Computed values

Task: estimate the r²SCAN result for Y2Mg3Ga4 [Cmce, No. 64].
Answer: bare intraband plasma frequency ħω_p 3.42 eV, unscreened plasma energy (minimum over polarisation directions) 2.66 eV, lowest plasmon energy 13.26 eV, quasi-static Q_LSPR (−ε1/ε2) at 633 nm 0.25, fraction of incident sunlight absorbed by an opaque specimen 36 % and visible light transmittance of a 10 nm film 18 %

Q: What does r²SCAN give for Zr2FePt3Si4 [P-4m2]?
A: The volume is 15.6 Å³ per atom.